ordered In₀.₂₅Al₀.₇₅As (P4̄3m), substitutional chromium impurity at the indium site (Cr_In), atomically ordered alloy by r2SCAN with HSE06 band edges (remark: a charge may not be stable; this method missed its lab check) => lowest stable charge state q -2 e
wurtzite AlN, substitutional zinc impurity at the aluminum site (Zn_Al), charge 0, spin 1/2, about C3v symmetry, nucleus: N with 4 Al at 1.89 to 1.90 Å, 2.92 Å from the atom with the most spin, mean of 3 alike by r2SCAN on HSE06 geometries => ¹⁴N quadrupole coupling constant e²qQ/h 0.26 MHz, site spin magnetisation (Voronoi-cell integration) 0.046 electrons